Computed values

| Compound | Symmetry | measured | Theory | Result |
|---|---|---|---|---|
| RbBaAs | P63/mmc | - | r2SCAN+rVV10 | density 4.85 g/cc; ΔE vs. competing phases -55 meV/atom; cohesive energy 3.03 eV atom⁻¹ |
| KNbCl₆ | I4̄, no. 82 | - | r2SCAN+rVV10 | density 2.50 g/cc; cohesive energy 3.73 eV atom⁻¹ |
| LaNiZnGe2 | I-4m2 | - | r2SCAN+rVV10 | density 7.55 g/cc; ΔE vs. competing phases 56 meV/atom; cohesive energy 4.45 eV atom⁻¹; electronic density of states at the Fermi level N(EF) 0.28 per eV per atom |
| Hf5CN4 | R-3m | - | r²SCAN | density 13.54 g/cc; ΔE vs. competing phases 27 meV/atom; cohesive energy 7.61 eV atom⁻¹; electronic density of states at the Fermi level N(EF) 0.27 per eV per atom |
| Rb₂CdSiO₄ | P2₁, no. 4 | - | r²SCAN | density 4.61 g/cc; cohesive energy 4.52 eV atom⁻¹ |
| Sr2Zn5Si3 | P4mm | - | r²SCAN | density 5.10 g/cc; ΔE vs. competing phases 2 meV/atom; cohesive energy 2.85 eV atom⁻¹; electronic density of states at the Fermi level N(EF) 0.25 per eV per atom |
| NbTe₂ | P6₃/mmc, no. 194 | NbTe2 (hexagonal): density = 7.6 g/cm³ (298 K) | r²SCAN | density 6.58 g/cc; ΔE vs. competing phases -60 meV/atom; cohesive energy 4.19 eV atom⁻¹; electronic density of states at the Fermi level N(EF) 0.23 per eV per atom |
| Ca2La3Ge3 | P63/mcm | - | r2SCAN+rVV10 | density 5.12 g/cc; ΔE vs. competing phases 4 meV/atom; cohesive energy 4.51 eV atom⁻¹; electronic density of states at the Fermi level N(EF) 0.16 per eV per atom |
| Ti₃MoB₂ | Amm2, no. 38 | - | r²SCAN | density 5.82 g/cc; cohesive energy 5.91 eV atom⁻¹; electronic density of states at the Fermi level N(EF) 0.787 per eV per atom |
| Li2CuBr2Cl | P3m1 | - | r2SCAN+rVV10 | density 3.40 g/cc; cohesive energy 3.31 eV atom⁻¹ |
| ZnGaON | Pmn2₁, no. 31 | - | r2SCAN+rVV10 | density 5.96 g/cc; ΔE vs. competing phases -4 meV/atom; cohesive energy 4.28 eV atom⁻¹ |
| Rb₂Ba₄O | F4̄3m, no. 216 | - | GGA-PBE | density 2.55 g/cc; ΔE vs. competing phases 136 meV/atom; cohesive energy 2.34 eV atom⁻¹; electronic density of states at the Fermi level N(EF) 1.31 per eV per atom |